Simulation summary

freestanding ZrO2 membrane with (111) faces and 5 cation layers, derived from the polar oIII polymorph (Pca2_1), polar axis ∥ c, 1×2 cell (92 Å²), F⁻ added on the (+) face and O→F substitution on the (−) face, 1 each per cell
functional: r2SCAN+rVV10
remark: not checked against measurements
deviation of the cation interplanar spacing d_1,2 from its bulk value (planes indexed from the surface with positive polarization charge): 0.2 %
deviation of the cation interplanar spacing d_2,3 from its bulk value (planes indexed from the surface with positive polarization charge): 0.2 %
deviation of the cation interplanar spacing d_3,4 from its bulk value (planes indexed from the surface with positive polarization charge): 0.3 %
deviation of the cation interplanar spacing d_4,5 from its bulk value (planes indexed from the surface with positive polarization charge): -0.2 %

freestanding HfO2 membrane with (111) faces and 5 cation layers, derived from the polar oIII polymorph (Pca2_1), polar axis: c, cell: 1x2 (90 Å²), adsorbates: OH⁻ (positive face) and H⁺ (negative face), pairs per cell: 1
functional: r2SCAN+rVV10
remark: not checked against measurements
deviation of the cation interplanar spacing d_1,2 from its bulk value (planes indexed from the surface with positive polarization charge): 0.5 %
deviation of the cation interplanar spacing d_2,3 from its bulk value (planes indexed from the surface with positive polarization charge): 0.2 %
deviation of the cation interplanar spacing d_3,4 from its bulk value (planes indexed from the surface with positive polarization charge): 0.3 %
deviation of the cation interplanar spacing d_4,5 from its bulk value (planes indexed from the surface with positive polarization charge): -0.2 %

free-standing (100) slab of monoclinic (P21/c) Hf0.5Zr0.5O2 with 6 cation layers, Hf planes alternating with Zr planes, NH3 coverage: 2 per 27 Å² cell on each face
functional: r2SCAN+rVV10
remark: not checked against measurements
surface relaxation of the metal-layer spacing d_1,2 compared with the bulk crystal (first layer outermost, mean of both surfaces): -1.5 %
surface relaxation of the metal-layer spacing d_2,3 compared with the bulk crystal (first layer outermost, mean of both surfaces): 0.1 %
surface relaxation of the metal-layer spacing d_3,4 compared with the bulk crystal (first layer outermost, mean of both surfaces): -0.4 %